compound; symmetry; system; method; remark; result
TiNiSi4; F222, orthorhombic; at 20 gigapascals; PW91; -; DOS near EF (about ±0.2 eV) 0.526 states/eV per atom
MnFePt2; I-4m2, tetragonal; uniaxially strained by -1% along [001]; DFT-PBE; -; "DOS near EF (about ±0.2 eV) 0.707 states/eV per atom; average vF 3.165 10⁵ m/s; spin polarization ratio near the Fermi energy 54.63 %; largest on-site spin moment 3.508 μB; strain energy Es 0.774 meV atom⁻¹; axial stress under uniaxial loading (tensile positive) -1.610 GPa"
RbNbNCl; P-6m2, hexagonal; -; DFT-r2SCAN; doubtful: the k-mesh, or the interpolation on it, may be too coarse; DOS near EF (about ±0.2 eV) 0.574 states/eV per atom
Ta3Ti2C5; C2/m, monoclinic; uniaxially strained by +0.75% along [010]; DFT-r2SCAN; -; "DOS near EF (about ±0.2 eV) 0.286 states/eV per atom; strain energy Es 1.122 meV atom⁻¹; axial stress under uniaxial loading (tensile positive) 4.667 GPa"
RhPt2; P-3m1, trigonal; (0001) biaxial strain, ε∥ = +2.25%, ε⊥ = 0; revPBE; -; "DOS near EF (about ±0.2 eV) 2.001 states/eV per atom; average vF 3.365 10⁵ m/s"
IrPt; Pm-3m, cubic; -; DFT-PBEsol; -; DOS near EF (about ±0.2 eV) 1.504 states/eV per atom
KCu4Se3; P4/mmm; +2.4% uniaxial strain along [100]; DFT-PBEsol; -; "DOS near EF (about ±0.2 eV) 0.400 states/eV per atom; strain energy Es 1.607 meV atom⁻¹; axial stress under uniaxial loading (tensile positive) 1.241 GPa"
Cd3SSe2; P-3m1, trigonal; at 3 gigapascals; DFT-PBE; doubtful; DOS near EF (about ±0.2 eV) 0.133 states/eV per atom
MoGeSi; Cmmm, orthorhombic; uniaxially strained by -2.4% along [001]; revPBE; -; DOS near EF (about ±0.2 eV) 0.159 states/eV per atom
HfZrSe2Te2; P2/m, monoclinic; uniaxially strained by +2.4% along [001]; vdW-DF-cx; -; DOS near EF (about ±0.2 eV) 0.151 states/eV per atom
Cs2CuAsBr6; P4/mmm, tetragonal; -; revTPSS; doubtful; DOS near EF (about ±0.2 eV) 0.169 states/eV per atom
CrFeB8; P2/m, monoclinic; (001) biaxial strain, ε∥ = +2.4%, ε⊥ = 0; DFT (LDA); doubtful: the average over energy may be far from the value at the Fermi level itself, and can even change the other way; DOS near EF (about ±0.2 eV) 0.207 states/eV per atom
WPtS2Se2; C2/m, monoclinic; -; DFT (LDA); -; DOS near EF (about ±0.2 eV) 0.453 states/eV per atom
HgGaSe2; -; sheet; DFT (LDA); -; DOS near EF (about ±0.2 eV) 0.546 states/eV per atom
PtHf3C3Sn; P3m1, trigonal; at 6 gigapascals; DFT-PBEsol; -; DOS near EF (about ±0.2 eV) 0.261 states/eV per atom
ordered In0.5Ga0.5O; P4mm, tetragonal; -; rev-vdW-DF2; -; "DOS near EF (about ±0.2 eV) 0.263 states/eV per atom; average vF 3.080 10⁵ m/s"